| Formula | Space group | System | experiment | Theory | Remark | Room-temperature resistivity [micro-ohm cm] |
|---|---|---|---|---|---|---|
| Ta<sub>5</sub>NbCN<sub>2</sub> | P3m1 | - | - | DFT-r2SCAN | - | 32.7 |
| Ni<sub>2</sub>Ge | Pmmn | - | - | DFT-PBEsol | - | 13.1 |
| Pd<sub>3</sub>In<sub>2</sub>S<sub>2</sub> | R-3m | - | - | DFT-r2SCAN | - | 61.9 |
| YRu<sub>2</sub>Ge<sub>2</sub> | I4/mmm | - | - | DFT-r2SCAN | - | 20.3 |
| TiNbMoCu<sub>5</sub> | P4/mmm | - | - | DFT-PBEsol | - | 31.5 |
| ordered Zr<sub>0.5</sub>Hf<sub>0.5</sub>Ru | P4/mmm | on the lattice of ZrTaRu2 | - | DFT-PBEsol | - | 6.8 |
| NbRhPtPd | I-4m2 | - | - | DFT-PBEsol | - | 19.9 |
| Zr<sub>3</sub>In | Pm-3n | - | - | DFT-PBEsol | - | 49.9 |
| ZnNi<sub>4</sub>AlP | P4/mmm | - | - | DFT-PBEsol | - | 17.0 |
| Ni<sub>2</sub>CuIn | P4/mmm | - | - | DFT-PBEsol | - | 7.4 |
| Hf<sub>2</sub>CS MAX phase | - | - | - | DFT-r2SCAN | - | 14.1 |
| MgLaScIn | F-43m | - | - | DFT-r2SCAN | - | 60.2 |
| Y3AuAl3Si2 | P-62m | - | - | DFT-r2SCAN | - | 83.2 |
| Zr2NbIr | Ama2 | - | - | DFT-PBEsol | - | 57.4 |
| MgScGa6 | P4/mmm | - | - | DFT-PBEsol | - | 15.3 |
| V2CAl | R-3m | - | V2CAl (211 MAX phase, P63/mmc): resistivity = 25 μΩ cm (300 K) | DFT-PBEsol | - | 31.9 |
| Ir<sub>2</sub>Ni | Immm | - | - | DFT-r2SCAN | - | 11.0 |
| ZrPt<sub>2</sub>Ag | I4/mmm | - | - | DFT-r2SCAN | - | 9.6 |
| V<sub>2</sub>PdN | R-3m | - | - | DFT-PBEsol | - | 20.7 |
| Si<sub>5</sub>C | P3m1 | - | - | DFT-PBEsol | doubtful | 88.2 |
| RuRhAl<sub>2</sub> | Fm-3m | on the lattice of RuNiAl2 | - | DFT-r2SCAN | - | 2.3 |
| MgYAu<sub>2</sub>Zn<sub>2</sub> | P-3m1 | - | - | DFT-r2SCAN | - | 17.2 |
| Hf<sub>2</sub>V<sub>3</sub>Ag | R-3m | - | - | DFT-r2SCAN | doubtful | 89.0 |
| Y2HfNbSi2 | P-4m2 | on the lattice of Y2TaNbSi2 | - | DFT-r2SCAN | - | 65.3 |